formula & system & method & remark & electron work function [eV] \\
\hline
Mo1 Re1 S4 & two-dimensional crystal & DFT (PBE) & - & 4.49 \\
Nb1 S1 Se1 & two-dimensional crystal, +0.5% biaxial strain in its plane & r2SCAN meta-GGA & doubtful & 5.78 \\
P1 Te2 V2 & two-dimensional crystal & DFT (PBEsol) & - & 4.53 \\
S5 Ta3 Te1 & two-dimensional crystal, +2% biaxial strain in its plane & DFT (PBE) & doubtful & 5.19 \\
Se1 Te1 Zr1 & two-dimensional crystal, -2% biaxial strain in its plane & PW91 & doubtful & 5.03 \\
ordered Hf$_{0.5}$Ti$_{0.5}$SeTe & two-dimensional crystal, on the lattice of HfZrSe2Te2 & DFT (PBEsol) & - & 5.20 \\
Nb1 S4 W1 & two-dimensional crystal, +3.6% biaxial strain in its plane & MS2 & - & 6.12 \\
Mo2 S6 Zr1 & two-dimensional crystal & optB86b-vdW & - & 5.99 \\
Hf1 Se6 Sn1 Zr1 & two-dimensional crystal, on the lattice of HfZrTiSe6 & DFT-LDA & - & 5.75 \\
MoTe2 & sheet, +1.6% biaxial strain in its plane & DFT (PBE) & - & 4.53 \\
Hf1 S3 Se1 Sn1 & two-dimensional crystal, -2% uniaxial strain along a shortest lattice vector & DFT (PBEsol) & - & 6.02 \\
Mo1 Se1 Te1 & two-dimensional crystal, on the lattice of HfSeTe & DFT (PBEsol) & doubtful & 5.00 \\